Calculated properties

Compound  Space group  Case  Functional  r2SCAN Boltzmann-transport lattice thermal conductivity κ_l along the best-conducting direction at room temperature [W m-1 K-1]  Isotope-pure κ_ph at room temperature, averaged over directions (BTE, r2SCAN) [W m-1 K-1]  r2SCAN BTE 4ph share of heat-carrying phonon scattering at room temperature [%]  MFP below which phonons contribute 50% of κ_lat at room temperature (r²SCAN, BTE) [nm]  Lattice contribution to the thermal conductivity along a at room temperature (Boltzmann transport, r2SCAN functional) [W m-1 K-1]  r2SCAN lattice thermal conductivity κ_L in the b direction at room temperature from the phonon Boltzmann equation [W m-1 K-1]  lab value
MgO  Fm-3m  temperature: 300  DFT-r2SCAN  58.23  66.47  10.3  43.5  58.23  58.23  thermal conductivity 36 W/(m K) (cubic)